MS2 gives NaInSe2 (sodium indium selenide) (space group R-3m) a theoretical band gap of 1.43 eV. DFT-HSE06 predicts that Lu2ScBiO6 (lutetium scandium bismuth oxide) (space group R3) has a theoretical band gap of 4.16 eV. HISS gives Ni2Ir intermetallic (space group P-6m2) (remark: doubtful: the cell isn't fully relaxed) a theoretical band gap of 0.00 eV. DFT-HSE06 predicts that Cs2Pb2I2Cl3Br (space group Amm2) has a theoretical band gap of 2.38 eV.